compound  system  method  remark  basal-plane high-frequency permittivity ε∞,11, 3 ∥ c  electronic dielectric constant along [0001]
wurtzite-structure Al0.67Sc0.33N with 25% of its cation sites occupied by Ga  relaxed lattice parameters and positions (zero stress), one Al20Sc16Ga12N48 SQS, no configurational averaging  DFT (LDA)  the same calculation in r2SCAN+rVV10 missed its lab check  5.64  5.91